First-principles data

Crystal, Space group, Case, Functional, Surface energy [J/m2]
scandium zirconium nitride (Sc3Zr2N4), #166, "(10-11) surface, 8.3 Å thick film", SevenNet-l3i5 (machine-learned potential), 1.79